Within RPBE//rev-vdW-DF2, the reaction Mo(N(CH3)2)4* → Mo(N(CH3)2)3* + N(CH3)2* on Mo(110) precovered with 4.6 NH per nm² (lateral cell area: 1.75 nm²) is found to have a transition-state energy relative to the gas-phase reactant of 0.74 eV and a change in transition-state energy from the clean surface, with both energies relative to the gas of 1.26 eV.
An F atom (bonded to Hf of the surface) of intact adsorbed ClF3 on hydroxylated monoclinic HfO<sub>2</sub> (-111) facet with 2.3 terminal OH and 2.3 μ-OH groups per nm² (surface coverage 0.76 nm⁻²) was studied in r²SCAN on r²SCAN+rVV10 geometries (remark: partly dissociated, with a bond stretched by over 18%; at best metastable, as a reacted form is lower; less sure, as electrons probably drifted into a level that the hole pulls down), where its QTAIM charge of F in the presence of the core hole, including the hole's charge equals 0.01 e and its increase in the adsorbate's Bader electron population with the core hole (an overestimate of the charge transfer) equals 0.29.